First-principles data

double perovskite Sr₂MnUO₆ (at T = 300 K) was studied in r2SCAN+U, where its median mean free path of heat-carrying phonons equals 29 nm, its median speed of heat-carrying phonons equals 2.6 km/s and its median phonon scattering time for heat-carrying modes equals 8.7 ps.
Bi2AsS2 [C2/m] (at 300 K) was studied in r2SCAN+rVV10, where its median mean free path of heat-carrying phonons equals 24 nm, its median speed of heat-carrying phonons equals 1.5 km/s and its median phonon scattering time for heat-carrying modes equals 16 ps.
La₂OSe₂ [#62] (at T = 300 K) was studied in r2SCAN+rVV10, where its median mean free path of heat-carrying phonons equals 21 nm, its median speed of heat-carrying phonons equals 1.9 km/s and its median phonon scattering time for heat-carrying modes equals 11 ps.
Ga₅As₃S₃ [#25] (at T = 300 K) was studied in DFT-r2SCAN, where its median mean free path of heat-carrying phonons equals 160 nm, its median speed of heat-carrying phonons equals 2.3 km/s and its median phonon scattering time for heat-carrying modes equals 55 ps.
Within r2SCAN+U, Y₃VO₅(OH)₃ [#11] (at T = 300 K) is found to have a median mean free path of heat-carrying phonons of 29 nm, a median speed of heat-carrying phonons of 3.3 km/s and a median phonon scattering time for heat-carrying modes of 7.9 ps.
LiCaAs (lithium calcium arsenide) [#62] (at T = 300 K) was studied in DFT-r2SCAN, where its median mean free path of heat-carrying phonons equals 24 nm, its median speed of heat-carrying phonons equals 2.8 km/s and its median phonon scattering time for heat-carrying modes equals 9.0 ps.
YCuMnTe3 [Cmcm] (at 300 K) was studied in r2SCAN+rVV10, where its median mean free path of heat-carrying phonons equals 24 nm, its median speed of heat-carrying phonons equals 1.7 km/s and its median phonon scattering time for heat-carrying modes equals 13 ps.
Within r2SCAN+rVV10, CsBa₂Br₅ (cesium barium bromide) [#14] (at T = 300 K) is found to have a median mean free path of heat-carrying phonons of 12 nm, a median speed of heat-carrying phonons of 1.4 km/s and a median phonon scattering time for heat-carrying modes of 7.9 ps.
Within DFT-r2SCAN, SrAl₂P₂ (strontium aluminum phosphide) [#194] (at T = 600 K) is found to have a median mean free path of heat-carrying phonons of 25 nm, a median speed of heat-carrying phonons of 3.2 km/s and a median phonon scattering time for heat-carrying modes of 7.7 ps.
Within r2SCAN+rVV10, MgCdTe₂ (magnesium cadmium telluride) [#31] (at T = 300 K) is found to have a median mean free path of heat-carrying phonons of 93 nm, a median speed of heat-carrying phonons of 1.5 km/s and a median phonon scattering time for heat-carrying modes of 66 ps.
GaRhS₃ (gallium rhodium sulfide) [#62] (at T = 300 K) was studied in DFT-r2SCAN, where its median mean free path of heat-carrying phonons equals 100 nm, its median speed of heat-carrying phonons equals 2.4 km/s and its median phonon scattering time for heat-carrying modes equals 39 ps.
Within r2SCAN+rVV10, Sr₃P₄ (strontium phosphide) [#43] (at T = 300 K) is found to have a median mean free path of heat-carrying phonons of 46 nm, a median speed of heat-carrying phonons of 2.7 km/s and a median phonon scattering time for heat-carrying modes of 16 ps.
gallium(III) telluride [#44] (at T = 300 K) was studied in r2SCAN+rVV10, where its median mean free path of heat-carrying phonons equals 27 nm, its median speed of heat-carrying phonons equals 1.5 km/s and its median phonon scattering time for heat-carrying modes equals 18 ps.
Y₄TeSe₅ [#12] (at T = 300 K) was studied in r2SCAN+rVV10, where its median mean free path of heat-carrying phonons equals 20 nm, its median speed of heat-carrying phonons equals 1.8 km/s and its median phonon scattering time for heat-carrying modes equals 12 ps.
sodium phosphite [#14] (at T = 300 K) was studied in DFT-r2SCAN, where its median mean free path of heat-carrying phonons equals 11 nm, its median speed of heat-carrying phonons equals 2.6 km/s and its median phonon scattering time for heat-carrying modes equals 3.4 ps.
Within r2SCAN+rVV10, bismuth telluride [#160] (at T = 600 K) is found to have a median mean free path of heat-carrying phonons of 29 nm, a median speed of heat-carrying phonons of 1.4 km/s and a median phonon scattering time for heat-carrying modes of 17 ps.